First-principles data

We ran optB88-vdW on the (1 0 0) facet of calcium palladium antimonide (Ca2Pd3Sb2) [C2/m] (14.9 Å thick) and found that its vacuum work function is 3.4 eV.

We ran r2SCAN on the (0 0 1) facet of tungsten titanium oxide (WTi3O8) [Immm] (10.0 Å thick) and found that its vacuum work function is 4.4 eV.

We ran PBEsol on the (10-11) surface of W7Co6 [R-3m] (4.1 Å film) and found that its vacuum work function is 4.7 eV.

When Zr-site Sc in a sheet of zirconium tin selenide (ZrSnSe4) (site fraction 1/4) is calculated with HSE06 (remark: doubtful), the vacuum work function is 6.7 eV.

We ran r2SCAN on the (0 1 0) facet of tantalum vanadium tungsten silicide (TaVWSi6) [Fmm2] (4.0 Å thick) and found that its vacuum work function is 4.4 eV.

We ran r2SCAN on the (1 1 0) facet of Ta-Ru-Al compound Ta2Ru3Al [P4/mmm] (8.8 Å thick) and found that its vacuum work function is 4.7 eV.

When a slab cut parallel to the (001) plane of Ta-Sn compound TaSn (thickness ≈ 11 Å, Ga substituted for the outermost Sn) is calculated with TM, the vacuum work function is 4.1 eV.

When the (1 1 0) facet of Zr-Nb-Bi compound Zr2NbBi [P4/mmm] (12.9 Å thick) is calculated with HSE03, the vacuum work function is 4.1 eV.

We ran HSE06 on the (0001) facet of Co-Pt-Ni compound Co3PtNi3 [P63/m] (10.2 Å thick) (remark: doubtful: the run may have ended in a false, metastable or unconverged electronic or spin state) and found that its vacuum work function is 4.4 eV.

We ran LDA+SOC on a slab cut parallel to the (100) plane of Ir-Rh compound Ir8Rh (approx. thickness: 8 Å, orientation: {110} (parent cubic basis)) and found that its vacuum work function is 5.3 eV.

When the (100) surface of KRh2P2 [I4/mmm] (5.8 Å film) is calculated with WC, the vacuum work function is 4.0 eV.

When the (1 0 0) facet of lanthanum iron silicide (LaFeSi2) [Cmcm] (6.2 Å thick) is calculated with optB88-vdW, the vacuum work function is 3.4 eV.